Formula	System	Theory	Remark	Result
reaction Ru(chd)(CO)3* → Ru(chd)(CO)2* + CO* on Ru(0001) precovered with 1.3 chd per nm²	1.59 nm² cell, chd: 1,3-cyclohexadiene	harmonic transition-state theory on optB88-vdW//rev-vdW-DF2	the same calculation in rev-vdW-DF2 missed its lab check on clean surfaces' barriers; the search may have missed a lower arrangement of the layer; may be too fast, as any rise to the separated fragments isn't counted	decadic logarithm of the forward rate coefficient in s⁻¹ at 200 °C 11.4; decadic logarithm of the forward rate coefficient in s⁻¹ at 300 °C 11.8; decadic logarithm of the forward rate coefficient in s⁻¹ at 400 °C 12.1; log10 of the probability of reaction per impinging gas molecule at 300 °C, provided the layer does not block it 0.0
bimolecular surface reaction of IrCl(CO)<sub>3</sub> and AlH<sub>2</sub> adsorbates to Ir(CO)<sub>3</sub> and AlH<sub>2</sub>Cl adsorbates on the (111) face of iridium	-	harmonic transition-state theory on rev-vdW-DF2	this method missed its lab check on barriers; a bond is so stretched that an adsorbate may be little more than its pieces	log10 of the forward rate constant in s⁻¹ at 200 °C, per site at unit coverages 9.6; log10 of the forward rate constant in s⁻¹ at 300 °C, per site at unit coverages 10.1; log10 of the forward rate constant in s⁻¹ at 400 °C, per site at unit coverages 10.5; log10 of the reverse reaction rate per site in s⁻¹ at unit coverages and 300 °C -1.3
reaction CH<sub>3</sub>C(CH<sub>2</sub>)NC(CH<sub>3</sub>)NC(CH<sub>2</sub>)CH<sub>3</sub>* → CH<sub>3</sub>C(CH<sub>2</sub>)NC(CH<sub>3</sub>)NCCH<sub>3</sub>* + CH<sub>2</sub>* on Ni-terminated δ-Ni<sub>2</sub>Si(100) (axes b < a < c)	-	harmonic transition-state theory on RPBE//rev-vdW-DF2	-	decadic logarithm of the forward rate coefficient in s⁻¹ at 200 °C -0.9; decadic logarithm of the forward rate coefficient in s⁻¹ at 300 °C 1.6; decadic logarithm of the forward rate coefficient in s⁻¹ at 400 °C 3.4; log10 of the reverse reaction rate per site in s⁻¹ at unit coverages and 300 °C 9.5
decomposition of surface-bound MoO<sub>2</sub>Br<sub>2</sub> to surface-bound MoO<sub>2</sub>Br and Br on Mo(110) with 6.2 coadsorbed O atoms per nm²	supercell area of 1.12 nm²	harmonic transition-state theory on r2SCAN+rVV10//rev-vdW-DF2	the same calculation in rev-vdW-DF2 missed its lab check on clean surfaces' barriers; the layer rearranges into a higher form than its reference, and a lower one may exist; it may split as it lands; may be too fast, as any rise to the separated fragments isn't counted	decadic logarithm of the forward rate coefficient in s⁻¹ at 200 °C 8.5; decadic logarithm of the forward rate coefficient in s⁻¹ at 300 °C 9.1; decadic logarithm of the forward rate coefficient in s⁻¹ at 400 °C 9.6
conversion of adsorbed NH<sub>3</sub> and adsorbed iodine into adsorbed NH<sub>2</sub> and adsorbed HI on Al/Ni-terminated NiAl(110)	-	harmonic transition-state theory on r2SCAN+rVV10//rev-vdW-DF2	the same calculation in rev-vdW-DF2 missed its lab check on barriers	log10 of the forward rate constant in s⁻¹ at 200 °C, per site at unit coverages -9.4; log10 of the forward rate constant in s⁻¹ at 300 °C, per site at unit coverages -5.7; log10 of the forward rate constant in s⁻¹ at 400 °C, per site at unit coverages -3.1; log10 of the reverse reaction rate per site in s⁻¹ at unit coverages and 300 °C 9.7
H loss from SiH<sub>3</sub>Br* to give SiH<sub>2</sub>Br* and H* on Si-terminated C49-TiSi<sub>2</sub>(021) (a axis shortest, b axis longest)	-	harmonic transition-state theory on r2SCAN+rVV10//rev-vdW-DF2	the same calculation in rev-vdW-DF2 missed its lab check on barriers; the saddle has no imaginary mode on a rigid slab	decadic logarithm of the forward rate coefficient in s⁻¹ at 200 °C 12.5; decadic logarithm of the forward rate coefficient in s⁻¹ at 300 °C 12.5; decadic logarithm of the forward rate coefficient in s⁻¹ at 400 °C 12.4; log10 of the reverse reaction rate per site in s⁻¹ at unit coverages and 300 °C 1.5; log10 of the fraction of gas-phase collisions with the surface that lead to reaction at 300 °C -1.2
COOH* dissociation into CO* and OH* on W(110)	-	harmonic transition-state theory on r2SCAN+rVV10//rev-vdW-DF2	the same calculation in rev-vdW-DF2 missed its lab check on barriers	decadic logarithm of the forward rate coefficient in s⁻¹ at 200 °C 8.7; decadic logarithm of the forward rate coefficient in s⁻¹ at 300 °C 9.5; decadic logarithm of the forward rate coefficient in s⁻¹ at 400 °C 10.0; log10 of the reverse reaction rate per site in s⁻¹ at unit coverages and 300 °C -2.2
the reaction SiClN(CH3)2* → N(CH3)2* + SiCl* on Si-terminated IrSi(011) (axes b < a < c)	-	harmonic transition-state theory on r2SCAN+rVV10//rev-vdW-DF2	the same calculation in rev-vdW-DF2 missed its lab check on barriers	decadic logarithm of the forward rate coefficient in s⁻¹ at 200 °C 5.3; decadic logarithm of the forward rate coefficient in s⁻¹ at 300 °C 6.8; decadic logarithm of the forward rate coefficient in s⁻¹ at 400 °C 7.8; log10 of the reverse reaction rate per site in s⁻¹ at unit coverages and 300 °C 11.3